Q: What does r2SCAN give for an O vacancy near the interface of monoclinic HfO2(001) on amorphous SiO2 (3.4 Å into the monoclinic HfO2 from interface 1, at a site bonded to 3 Hf) (remark: one site in one model; a metastable level in HSE06; the defect moves or rebonds away from this site; a nearby site is lower; a lower state of another sort isn't counted; the same calculation in HSE06 missed its lab check)?
A: The (+2/+1) charge transition level above the VBM of monoclinic HfO₂ is 3.99 eV.